DFT results

Crystal, Case, Functional, Remark, Result
"substrate-free ZrO2 film 6 cation layers thick, cut parallel to the (001) plane of the tetragonal P42/nmc crystal", "planes indexed using lattice constants 3.6, 3.6, 5.2 Å, after adsorption of 1 H2O on each face of the 26 Å² cell", r2SCAN+rVV10, "not checked against measurements; the film left that phase as it relaxed, and what it became depends on the search", "surface relaxation of the metal-layer spacing d_1,2 compared with the bulk crystal (first layer outermost, mean of both surfaces) 1.3 %; surface relaxation of the metal-layer spacing d_2,3 compared with the bulk crystal (first layer outermost, mean of both surfaces) 1.5 %; surface relaxation of the metal-layer spacing d_3,4 compared with the bulk crystal (first layer outermost, mean of both surfaces) 1.4 %"
"substrate-free Hf0.5Zr0.5O2 film 8 cation layers thick, cut parallel to the (112) plane of the tetragonal P42/nmc crystal", "indices based on a 3.6 × 3.6 × 5.2 Å unit cell, alternating Hf/Zr layers, 3 NH substituted for O per 37 Å² on each side", r2SCAN+rVV10, not checked against measurements, "surface relaxation of the metal-layer spacing d_1,2 compared with the bulk crystal (first layer outermost, mean of both surfaces) -14.2 %; surface relaxation of the metal-layer spacing d_2,3 compared with the bulk crystal (first layer outermost, mean of both surfaces) 4.3 %; surface relaxation of the metal-layer spacing d_3,4 compared with the bulk crystal (first layer outermost, mean of both surfaces) 0.9 %; surface relaxation of the metal-layer spacing d_4,5 compared with the bulk crystal (first layer outermost, mean of both surfaces) -1.0 %"
"substrate-free HfO2 film 10 cation layers thick, cut parallel to the (100) plane of the tetragonal P42/nmc crystal", "indices defined for lattice constants 3.6, 3.6, 5.2 Å, nothing adsorbed", r2SCAN+rVV10, this method missed its lab check; it may have no barrier to the lower form; only metastable, "surface relaxation of the metal-layer spacing d_1,2 compared with the bulk crystal (first layer outermost, mean of both surfaces) -15.5 %; surface relaxation of the metal-layer spacing d_2,3 compared with the bulk crystal (first layer outermost, mean of both surfaces) 8.9 %; surface relaxation of the metal-layer spacing d_3,4 compared with the bulk crystal (first layer outermost, mean of both surfaces) -2.2 %; surface relaxation of the metal-layer spacing d_4,5 compared with the bulk crystal (first layer outermost, mean of both surfaces) 1.0 %; surface relaxation of the metal-layer spacing d_5,6 compared with the bulk crystal (first layer outermost, mean of both surfaces) -0.1 %"
"β-Ga2O3(010) slab in vacuum (10 cation layers, bulk space group C2/m)", "planes indexed using lattice constants 12.2, 3.0, 5.8 Å, after adsorption of 7 H2O on each face of the 69 Å² cell", r2SCAN+rVV10, not checked against measurements, "surface relaxation of the metal-layer spacing d_1,2 compared with the bulk crystal (first layer outermost, mean of both surfaces) 2.0 %; surface relaxation of the metal-layer spacing d_2,3 compared with the bulk crystal (first layer outermost, mean of both surfaces) -0.9 %; surface relaxation of the metal-layer spacing d_3,4 compared with the bulk crystal (first layer outermost, mean of both surfaces) 0.5 %; surface relaxation of the metal-layer spacing d_4,5 compared with the bulk crystal (first layer outermost, mean of both surfaces) -0.7 %; surface relaxation of the metal-layer spacing d_5,6 compared with the bulk crystal (first layer outermost, mean of both surfaces) 0.3 %"